DFT results

Within r²SCAN+rVV10, Ba2SrFe3O9 (P-3m1) is found to have a magnetization M of 0.8 μB per atom.
Within HISS, the Eu2O2S (10-11) surface (P-3m1) (t_film = 11.9 Å) is found to have a magnetization M of 2.4 μB per atom.
Within HSE, a (100) slab of MgCdZn4O6 (t_film ≈ 13 Å, surface ∥ parent {001}_tet, Ni replacing the outermost Zn) is found to have a magnetization M of 0.3 μB per atom.
the beta-bismuth iron oxide (001) surface (t_film = 10.7 Å) was studied in LDA (remark: not the ground state), where its magnetization M equals 0.7 μB per atom.
Within AM05, MnPt3Cu (Cmcm) (remark: not the ground state) is found to have a magnetization M of 0.8 μB per atom.
Within LDA, the Co5Ga4Al (110) surface (P4/mmm) (t_film = 4.0 Å) is found to have a magnetization M of 0.3 μB per atom.
Within r²SCAN, Mn3Fe4 (C2/m) is found to have a magnetization M of 1.7 μB per atom.
A (101) film of ZrTiAg (about 10 Å thick, with Li for the outermost Ag) was studied in r²SCAN, where its magnetization M equals 0.3 μB per atom.
The (0001) surface of Fe2Co2Ge (R-3m) (4.1 Å film) was studied in WC, where its magnetization M equals 1.7 μB per atom.
Within HSE12s, the (11-20) surface of FePt2Au (R-3m) (8.3 Å film) is found to have a magnetization M of 1.0 μB per atom.
the Sc2Cr2CSi2 (100) surface (C2/m) (t_film = 12.7 Å) was studied in LDA, where its magnetization M equals 0.3 μB per atom.
Within HSE, the (010) surface of Ti5FeN6 (C2/m) (8.9 Å film) (remark: not the ground state) is found to have a magnetization M of 0.3 μB per atom.
Within r²SCAN+rVV10, RuAg2S2F4 (C2/m) is found to have a magnetization M of 0.2 μB per atom.
The (110) surface of FePt2Zn (P4/mmm) (3.9 Å film) was studied in GGA-PBEsol, where its magnetization M equals 0.9 μB per atom.
Within optPBE-vdW, the Pt2PdNi6 (100) surface (P42/mnm) (t_film = 15.3 Å) is found to have a magnetization M of 0.6 μB per atom.
A (111) slab of molybdenum(IV) oxide (MoO2) (thickness ~8 Å, S replacing the outermost O atoms) was studied in PBEsol+SOC, where its magnetization M equals 0.2 μB per atom.
A (010) slab of MgLa2IrO6 (thickness ≈ 8 Å) was studied in r²SCAN, where its magnetization M equals 0.1 μB per atom.
Within HSE, RuNi8 (I4/mmm) is found to have a magnetization M of 1.0 μB per atom.
Within GGA-PBEsol, CoPdPt2Cu10 (Pm) is found to have a magnetization M of 0.1 μB per atom.
Within r²SCAN, Cd2MnNbO6 (C2) (remark: not the ground state) is found to have a magnetization M of 0.4 μB per atom.
Within HSE, CaVAs2O8 (C2/m) is found to have a magnetization M of 0.1 μB per atom.
A (110) slab of FePd2Zn (thickness ~8 Å, Ga replacing the outermost Zn atoms) was studied in r²SCAN, where its magnetization M equals 0.9 μB per atom.
NdTiGe (P4/nmm) was studied in HISS, where its magnetization M equals 2.0 μB per atom.
Within GGA-PBEsol, the (10-10) surface of UIrSn (P-62m) (12.6 Å film) is found to have a magnetization M of 0.7 μB per atom.